First-principles data

Zn substituting for Ag (site 1 of 7) in Au3Ag7In2 (space group P3m1) (1 in 28) was studied in DFT (PBEsol) (remark: doubtful), where its substitutional energy equals -0.07 eV.

The Hf(Sc) defect in rhombohedral BiScMg₂O₆ (space group R3) (1 out of 7) was studied in r2SCAN+D3(BJ)-ATM, where its substitutional energy equals -0.24 eV.

Sn substituting for P (site 1 of 4) in HgGa4P4Se (space group Cm) (1 in 12) was studied in r2SCAN+D3(BJ)-ATM+SOC, where its substitutional energy equals 1.86 eV.

Within r2SCAN meta-GGA, Mn substituting for Cu (site 1 of 3) in AuCu6Sn5 (space group P-6m2) (1 in 18) is found to have a substitutional energy of 0.15 eV.